{"compound": "product complex for the gas-phase protonolysis reaction ZrF3I + HI → ZrF2I2 + HF", "system": "multiplicity: singlet", "method": "ωB97X-D3(BJ)", "scissile Zr–F bond distance [Å]": 2.46, "Mayer bond order (MBO) of the Zr–F bond cleaved during the reaction": 0.21, "scissile H–I bond distance [Å]": 2.56, "Mayer bond order (MBO) of the H–I bond cleaved during the reaction": 0.08, "d(Zr–I) for the bond formed by the reaction [Å]": 2.73, "MBO of the Zr–I bond that forms in the reaction": 0.94}
{"compound": "reactant complex for gas-phase abstraction from ZrF4 by GeH3 to give ZrF3 and GeH3F", "system": "doublet state", "method": "ωB97X-D3(BJ)", "scissile Zr–F bond distance [Å]": 1.91, "Mayer bond order (MBO) of the Zr–F bond cleaved during the reaction": 0.90, "d(Ge–F) for the bond formed by the reaction [Å]": 3.28, "MBO of the Ge–F bond that forms in the reaction": 0.00}